DFT results

| crystal | symmetry | case | functional | direction-averaged lattice thermal conductivity κ_lat at 300 K from the phonon BTE with a machine learning potential and one element's atomic mass altered [W/m·K] | lattice thermal conductivity along the most conductive direction at 300 K from the Boltzmann transport equation (machine-learned potential, atomic mass of one element changed) [W/m·K] | lowest directional κL at 300 K from the phonon Boltzmann transport equation using a machine-learning interatomic potential, with one element's mass modified [W/m·K] | ratio of κph along the most conductive direction to that along the least conductive at 300 K with one element assigned a different mass (Boltzmann transport, ML force field) | mean lattice thermal conductivity κl at 300 K from Boltzmann transport using an ML potential, with all elements monoisotopic and one assigned a different mass [W/m·K] | MLIP-BTE average phonon linewidth normalized by frequency at 300 K with mass substitution on one element [%] |
|---|---|---|---|---|---|---|---|---|---|
| hexagonal barium nickelate | P6_3/mmc, No. 194 | temperature: 300, mass of: Ba, mass: 40.0 | Boltzmann equation in PET-MAD, on a structure that the potential relaxed and DFT didn't, with Ba's mass set to 40 | 14.37 | 34.76 | 4.18 | 8.32 | 15.10 | 1.46 |
| tetragonal cadmium tin arsenide | I-42d, No. 122 | temperature: 300, grain: 50, mass of: Sn, mass: 72.6 | Boltzmann equation in PET-MAD, on a structure that the potential relaxed and DFT didn't, with Sn's mass set to 72.6 | 8.96 | 9.07 | 8.90 | 1.02 | 9.03 | 1.46 |
| tetragonal hafnia | P4_2/mnm, No. 136 | temperature: 300, mass of: Hf, mass: 48.0 | Boltzmann equation in PET-MAD, on a structure that the potential relaxed and DFT didn't, with Hf's mass set to 48 | 28.55 | 35.44 | 25.10 | 1.41 | 28.64 | 1.43 |
| MgZnSeS | P3m1 | temperature: 300, mass of: Mg, mass: 54.9 | Boltzmann equation in PET-MAD, on a structure that the potential relaxed and DFT didn't, with Mg's mass set to 54.9 | 15.22 | 17.60 | 10.45 | 1.68 | 16.04 | 1.07 |
| cubic Zn3MoN4 | P-43m, No. 215 | temperature: 300, mass of: Mo, mass: 183.8 | Boltzmann equation in PET-MAD, on a structure that the potential relaxed and DFT didn't, with Mo's mass set to 183.8 | 49.40 | 49.40 | 49.40 | 1.00 | 61.07 | 0.39 |
| trigonal CuBe2AlO4 | P-3m1, No. 164 | temperature: 300, mass of: Cu, mass: 107.9 | Boltzmann equation in PET-MAD, on a structure that the potential relaxed and DFT didn't, with Cu's mass set to 107.9 | 76.25 | 95.46 | 37.84 | 2.52 | 78.18 | 0.50 |
| NaDyF4 | Pnma | temperature: 300, mass of: Na, mass: 39.1 | Boltzmann equation in PET-OMat, on a structure that the potential relaxed and DFT didn't, with Na's mass set to 39.1 | 1.49 | 2.07 | 1.05 | 1.98 | 1.49 | 7.70 |
| YGaB2O6 | R-3 | temperature: 300, mass of: Y, mass: 138.9 | Boltzmann equation in PET-MAD, on a structure that the potential relaxed and DFT didn't, with Y's mass set to 138.9 | 7.24 | 7.81 | 6.96 | 1.12 | 7.32 | 1.94 |